Computed values

When Ti substituting for Nb (site 1 of 2) in NbRh in P2/m (1 in 12) is calculated with SevenNet-l3i5 (machine-learned potential), the substitution energy E_sub is -0.69 eV.
We ran r²SCAN on Ga_Al (site 2 of 4) in In2Al4As5Sb in P3m1, trigonal (substitution level 1/16) and found that its substitution energy E_sub is 0.41 eV.
We ran vdW-DF3-opt2 on Cu_Ag in LaAgMo2O8 in I-4, tetragonal (substitution level 1/4) (remark: doubtful: it includes the strain energy of another functional's geometry) and found that its substitution energy E_sub is 0.49 eV.
We ran HSE06 on Sn_Al in Sc3InAl2N6 in Pmmm, orthorhombic (substitution level 1/8) (remark: doubtful: it includes the strain energy of another functional's geometry) and found that its substitution energy E_sub is 4.00 eV.
We ran PET-OMat-S (machine-learned potential) on Fe substituting for Pt (site 5 of 5) in Pt5Se9Te in P1 (1 in 10) (remark: doubtful: it includes the strain energy of another functional's geometry) and found that its substitution energy E_sub is 0.72 eV.
We ran PET-OMat-S (machine-learned potential) on Al substituting for Si in LiInSi2O6 in C2/c (1 in 8) and found that its substitution energy E_sub is 1.64 eV.
When Li_Cd in alpha-CdP2 (substitution level 1/8) is calculated with HSE06 (remark: doubtful: it includes the strain energy of another functional's geometry), the substitution energy E_sub is 0.51 eV.
When Sb_P (next to 3 Hf, 1 Sc and 2 Y) in YScHf2P4 in P2/m, monoclinic (substitution level 1/16) is calculated with r2SCAN+SOC (remark: doubtful: it includes the strain energy of another functional's geometry), the substitution energy E_sub is 2.13 eV.
When Tl_Al in Sr2Pd4Zn3Al in P-4m2, tetragonal (substitution level 1/4) is calculated with optB88-vdW (remark: doubtful: it includes the strain energy of another functional's geometry), the substitution energy E_sub is 1.02 eV.
When Sn_Ga in CaPtPdGa2 in I-4m2, tetragonal (substitution level 1/10) is calculated with r2SCAN+SOC, the substitution energy E_sub is 0.52 eV.
We ran vdW-DF-C09 on Cd substituting for Tl in PdAgTl2Cl6 in I4/m (1 in 6) (remark: doubtful: it includes the strain energy of another functional's geometry) and found that its substitution energy E_sub is 0.41 eV.
We ran HSE06 on Ti_Y (next to 12 Si) in Y2PtSi3 in P6/mmm, hexagonal (substitution level 1/8) (remark: doubtful) and found that its substitution energy E_sub is 2.35 eV.
We ran PBEsol on Co_Zn (5-fold site) in ordered BaMg0.5Zn1.5Ga2 in C222, orthorhombic (substitution level 1/9) and found that its substitution energy E_sub is 0.71 eV.
When Sr_Na (site 2 of 2) in Na2CdSnS4 in I-4, tetragonal (substitution level 1/8) is calculated with r²SCAN, the substitution energy E_sub is -0.73 eV.
When In_Ga (12-fold site) in LaRhGa5 in P4/mmm, tetragonal (substitution level 1/20) is calculated with PBEsol, the substitution energy E_sub is 0.12 eV.
We ran PBEsol on As_In in AgInSe2 in R-3m, rhombohedral (substitution level 1/7) and found that its substitution energy E_sub is 0.82 eV.